* TiCl2 (titanium dichloride) (Fmm2), +1% biaxial strain parallel to (010): rVV10 hole mass (harmonic mean over directions) 1.395 m_e, energy relative to the unstrained cell 1.905 meV/atom, mean in-plane stress, positive in tension 1.519 GPa
* CaMg5Se6 (C2/m), -0.8% biaxial strain parallel to (100): GLLB-SC hole mass (harmonic mean over directions) 0.461 m_e
* CsClF2 (P63/mmc): BLYP (remark: doubtful) hole mass (harmonic mean over directions) 5.069 m_e
* Ba3SrNi4O8 (Imm2), uniaxial strain ε = +1% along [001]: DFT (PBEsol) (remark: doubtful: the gap is so narrow that the bands may be inverted) hole mass (harmonic mean over directions) 1.110 m_e
* Hg2MgZnSe4 (Ama2): GLLB-SC hole mass (harmonic mean over directions) 0.160 m_e
* LiLa2AuO2S2 (P-4m2): DFT (PBEsol) hole mass (harmonic mean over directions) 0.580 m_e, shear modulus (Hill average) 37.13 GPa, Young's modulus (Hill average) 96.84 GPa, elastic constant C11 161.3 GPa, elastic constant C12 50.77 GPa
* Pb4ZnS4Se (R3m): DFT (r2SCAN) hole mass (harmonic mean over directions) 0.415 m_e
* LiIn5S4Se4 (P-42m): OFR2 hole mass (harmonic mean over directions) 0.464 m_e
* CdB2O4 (cadmium metaborate) (I4/m), uniaxial strain ε = -3.6% along [001]: DFT (PBEsol) hole mass (harmonic mean over directions) 1.434 m_e, energy relative to the unstrained cell 16.89 meV/atom, uniaxial stress, positive in tension -14.23 GPa
* Sc2Ti2O7 (Fd-3m): N12 (remark: doubtful) hole mass (harmonic mean over directions) 1.114 m_e
* Cs2SrSnGeTe4 (Cm), using the Cs2SrSnGeSe4 cell parameters: DFT (PBEsol) hole mass (harmonic mean over directions) 0.408 m_e
* Rb4CuAgP2 (Cm): DFT (PBEsol) hole mass (harmonic mean over directions) 1.623 m_e, energy relative to the C2/m order with 100% unlike pairs 1.384 meV/atom
* CdB2GeO6 (R-3): HLE16 (remark: doubtful) hole mass (harmonic mean over directions) 2.450 m_e
* C4H5IN2O (P-1), external pressure of 8 GPa: r²SCAN+D3(BJ) hole mass (harmonic mean over directions) 2.554 m_e
* ZnPb3S4 (R-3m): BEEF-vdW hole mass (harmonic mean over directions) 0.208 m_e
* C7BrF4N (Pna21): HSE06+D3 (remark: doubtful) hole mass (harmonic mean over directions) 3.405 m_e
* Cs3TlF4 (R3m): AM05 hole mass (harmonic mean over directions) 1.242 m_e
* C5H4As2O3Se2 (P-1), external pressure of 2 GPa: rVV10 hole mass (harmonic mean over directions) 1.290 m_e
* CuAl2AsSe2 (I-4m2): MS-B86bl hole mass (harmonic mean over directions) 0.423 m_e
* ordered In0.6Al0.4P (R3m), -1% biaxial strain parallel to (11-20): DFT (PBEsol) hole mass (harmonic mean over directions) 0.244 m_e, energy relative to the unstrained cell 2.068 meV/atom, mean in-plane stress, positive in tension -1.432 GPa
* ordered GaTe0.5S0.5 (R3m): HSE06+D3 (remark: doubtful) hole mass (harmonic mean over directions) 0.494 m_e
* KLaSn2O6 (P4/mmm), uniaxial strain ε = +1.2% along [100]: SCAN (remark: doubtful) hole mass (harmonic mean over directions) 1.955 m_e
* SbTlF6 (R-3): TM (remark: doubtful) hole mass (harmonic mean over directions) 7.871 m_e
* Cd5Pb2Se7 (R3m): DFT (PBEsol) hole mass (harmonic mean over directions) 1.164 m_e